Compound	Space group	System	Method	Remark	Result
SnRh3(100)	I4/mmm	t_film = 7.9 Å	PBEsol	-	electronic density of states near the Fermi level (within about 0.2 eV) 1.006 states/eV per atom
Ga3Nb5	-	(101) film, around 11 angstroms thick, outermost niobium swapped out for hafnium	PBEsol	-	electronic density of states near the Fermi level (within about 0.2 eV) 0.891 states/eV per atom
Pd4W(001)	I4/m	t_film = 7.6 Å	PBEsol	-	electronic density of states near the Fermi level (within about 0.2 eV) 0.863 states/eV per atom
V2CAs2	R-3m	-	HSE12s	-	electronic density of states near the Fermi level (within about 0.2 eV) 0.422 states/eV per atom
Cu2ScSi(001)	Cmcm	t_film = 9.5 Å	r2SCAN	-	electronic density of states near the Fermi level (within about 0.2 eV) 0.250 states/eV per atom
TaCaN2	R-3m	-	rev-vdW-DF2	-	electronic density of states near the Fermi level (within about 0.2 eV) 0.334 states/eV per atom; Fermi-surface average of vF 5.744 10⁵ m/s
Mg4Pd5Bi	P4/mmm	-	r2SCAN	-	electronic density of states near the Fermi level (within about 0.2 eV) 0.357 states/eV per atom
HfScP2(110)	I41/amd	t_film = 7.4 Å	PBEsol	-	electronic density of states near the Fermi level (within about 0.2 eV) 0.498 states/eV per atom
HfTi2Sb	Cmcm	-	PBEsol	-	electronic density of states near the Fermi level (within about 0.2 eV) 0.746 states/eV per atom
ZnPtSr	-	(10-10) film, about 12 Å thick, orientation given in the ordered crystal's axes, with barium in place of the outermost strontium	PBEsol	-	electronic density of states near the Fermi level (within about 0.2 eV) 0.263 states/eV per atom
V2Ti2HfN5	I4/mmm	-	HSE06	-	electronic density of states near the Fermi level (within about 0.2 eV) 0.423 states/eV per atom
Ni8Pt2Fe(100)	C2/m	t_film = 6.2 Å	HISS	doubtful: the cells may be in different spin or electronic states, so their differences needn't come from the stated change	electronic density of states near the Fermi level (within about 0.2 eV) 0.214 states/eV per atom; DOS spin polarization near EF -2.11 %; largest local spin magnetic moment μ_spin 3.433 μB
CoMo4Ta5	-	(110) film, roughly 9 angstroms thick	PBEsol	-	electronic density of states near the Fermi level (within about 0.2 eV) 0.842 states/eV per atom
Mo2O3	-	(10-11) film, around 10 angstroms thick, outermost oxygen swapped out for sulfur	BEEF-vdW	-	electronic density of states near the Fermi level (within about 0.2 eV) 0.351 states/eV per atom
SnIn2(001)	C2/m	t_film = 6.5 Å	BEEF-vdW	-	electronic density of states near the Fermi level (within about 0.2 eV) 0.385 states/eV per atom
Ag3Cu7	P4mm	(110) surface, 7.7 Å film	r2SCAN+SOC	doubtful	electronic density of states near the Fermi level (within about 0.2 eV) 0.328 states/eV per atom
La2Mg(001)	Cmcm	t_film = 5.7 Å	vdW-DF	doubtful: the cells may differ in a second way, such as a distortion that only some of them made, so their differences needn't come from the stated change	electronic density of states near the Fermi level (within about 0.2 eV) 1.334 states/eV per atom
MoV	Fd-3m	-	HSE12s	-	electronic density of states near the Fermi level (within about 0.2 eV) 0.774 states/eV per atom; Fermi-surface average of vF 5.752 10⁵ m/s
WHf2Si2	P4/mbm	-	PBEsol	-	electronic density of states near the Fermi level (within about 0.2 eV) 0.288 states/eV per atom
hexagonal FeGe(10-11)	P6/mmm	t_film = 4.8 Å	HSE12s	-	electronic density of states near the Fermi level (within about 0.2 eV) 0.338 states/eV per atom; DOS spin polarization near EF 51.87 %; largest local spin magnetic moment μ_spin 3.058 μB
CaSn2Bi2	R-3m	(10-11) surface, 11.6 Å film	SOGGA	-	electronic density of states near the Fermi level (within about 0.2 eV) 0.465 states/eV per atom
GaNiTi4N2(11-20)	P-6m2	t_film = 7.4 Å	BEEF-vdW	-	electronic density of states near the Fermi level (within about 0.2 eV) 0.741 states/eV per atom
Co3Sc2Si(10-10)	P63/mmc	t_film = 8.6 Å	HISS	-	electronic density of states near the Fermi level (within about 0.2 eV) 0.236 states/eV per atom; DOS spin polarization near EF 43.90 %; largest local spin magnetic moment μ_spin 1.841 μB
RhZrGe(010)	Pnma	t_film = 4.0 Å	LDA	doubtful: the average over energy may be far from the value at the Fermi level itself, and can even change the other way	electronic density of states near the Fermi level (within about 0.2 eV) 0.834 states/eV per atom